Simulation summary

The reaction GeH4(g) → GeH3* + H* (dissociative adsorption) at the two atoms of one dimer (bare Si and bare Si) on clean Si(001)-2×1, strained by +3.0% in its plane (2.51 nm² cell) was studied in HSE06-D3(BJ)//r²SCAN+rVV10 (remark: not checked against measurements), where its ΔE_ads before reaction (negative if bound) equals -0.57 eV and its energy of the product relative to the separated reactants equals -2.46 eV.